DFT results

Within r2SCAN+rVV10, the reaction AcOH → C2H4O2* (in which the surface's Si-Si bond parts; AcOH = acetic acid) on H-terminated Si(100)-(2×1), one H per surface dimer atom (1.18 nm² cell) (remark: this method missed its lab check on barriers) is found to have a reaction barrier from the adsorbed state of 1.55 eV and an energy of the transition state with respect to the separated reactants of 1.19 eV.
Within optB88-vdW//r2SCAN+rVV10, the reaction N-H* + WOCl4 → N-WOCl3* + HCl on amorphous Si3N4 with 4.3 NH2 and 4.3 NH per nm² (1.16 nm² cell) (remark: r2SCAN+rVV10 missed its lab check on barriers; includes a surface proton's move; its edge-sharing tetrahedra may be unusually reactive; one patch of a glass that a learned potential made; the saddle may be that of another motion; the slab has a lower form) is found to have a reaction barrier from the adsorbed state of 1.28 eV.
Within RPBE//r2SCAN+rVV10, the reaction O-Ru(EtCp)* + H2O + H2O → O-Ru(OH)* + EtCpH + H2O (co-reactant's ligand exchange; following O-H* + Ru(EtCp)(dmpd) → O-Ru(EtCp)* + Hdmpd; the grafted Ru is bonded to one O and one OH of the surface; dmpd = 2,4-dimethylpentadienyl) on α-cristobalite SiO₂(101) with 4.9 single Si-OH groups per nm² (1.63 nm² cell) (remark: r2SCAN+rVV10 missed its lab check on barriers; a lower path may exist; a spin crossing wasn't calculated) is found to have an energy barrier measured from the adsorbed state of 1.26 eV and an ETS − E(separated reactants) of 0.43 eV.
The reaction Cl* + H* → HCl(g) (recombinative desorption) at neighbouring atoms of two dimers in one row (Si-Cl and Si-H) on H-passivated Si₀.₅Ge₀.₅(001)-2×1, except at the reaction site, pseudomorphic to Si with −2.0% in-plane strain (2.36 nm² cell) was studied in HSE06-D3(BJ)//r2SCAN+rVV10 with a ωB97M-V cluster correction (remark: r2SCAN+rVV10 missed its lab check on barriers; a lower path may exist; one random arrangement of the alloy; the saddle may be that of another motion), where its activation barrier equals 3.34 eV.